Simulation summary

Task: estimate the r2SCAN+rVV10 with HSE06 band edges result for a bilayer with PtTeS on top of WSeS.
Answer: barrier height for electrons going from WSeS to PtTeS -1.20 eV

Task: estimate the r2SCAN+rVV10 result for Pbam PbZrO3(001) on Ima2 Sr2In2O5(100).
Answer: minimum atom–atom distance between film and substrate 1.96 Å

Q: What does r2SCAN+rVV10 give for a film of Ta$_{2}$Ni(211) on KCl(100)?
A: The minimum atom–atom distance between film and substrate is 2.66 Å and the dipole potential step across the interface is 2.44 eV.

Task: estimate the r2SCAN+rVV10 result for a film of BaZrO$_{3}$(100) on SnF$_{3}$(100).
Answer: minimum atom–atom distance between film and substrate 2.03 Å

Q: What does r2SCAN+rVV10 with HSE06 band edges give for a TlF(001)/MgAl$_{2}$Se$_{4}$(0001) stack?
A: The barrier height for holes going from TlF to MgAl$_{2}$Se$_{4}$ is -0.873 eV and the barrier height for electrons going from MgAl$_{2}$Se$_{4}$ to TlF is 0.663 eV.

Task: estimate the r2SCAN+rVV10 with HSE06 band edges result for a LaN(100)/tetragonal BaTiO$_{3}$(100) stack.
Answer: barrier height for holes going from LaN to BaTiO$_{3}$ 1.48 eV and barrier height for electrons going from BaTiO$_{3}$ to LaN -1.16 eV

Q: What does r2SCAN+rVV10 give for Cu$_{3}$Au(111) in contact with YAlO$_{3}$(100) (orthorhombic perovskite structure) (remark: this method failed a lab check: a work of adhesion's change between two substrates)?
A: The reversible work per unit area to separate the interface into two free surfaces is 1.07 J m⁻², the adhesion work (no more than twice the surface energy of the metal) is 1.07 J m⁻² and the angle of contact is 110 deg.

Task: estimate the r2SCAN+rVV10 result for a film of NbFeSb(110) on SrN$_{6}$(011).
Answer: work per unit area to separate the interface into two free surfaces 1.24 J m⁻², minimum atom–atom distance between film and substrate 1.87 Å and dipole potential step across the interface -0.104 eV

Q: What does r2SCAN+rVV10 with HSE06 band edges give for a CaZn$_{2}$As$_{2}$(0001)/monoclinic HfZrO$_{4}$(001) [ferroelectric hafnia (100)] stack?
A: The barrier height for holes going from CaZn$_{2}$As$_{2}$ to HfZrO$_{4}$ is 4.40 eV and the barrier height for electrons going from HfZrO$_{4}$ to CaZn$_{2}$As$_{2}$ is -0.103 eV.

Q: What does DFT-r2SCAN give for α-FeSi2 on GaAs(001)?
A: The γ$_{int}$ is 2.04 J m⁻².

Task: estimate the r2SCAN with hybrid band edges result for a film of a-Si$_{0.5}$Ti$_{0.5}$O$_{1.71}$N$_{0.19}$ on 4H-SiC (remark: a learned potential made the glass; this method failed a lab check: barrier for electrons).
Answer: barrier height for electrons going from 4H-SiC to Si$_{0.5}$Ti$_{0.5}$O$_{1.71}$N$_{0.19}$ 0.677 eV

Task: estimate the DFT-r2SCAN result for Cd5SeS4 (R3m).
Answer: cell volume per atom 26.1 Å³ per atom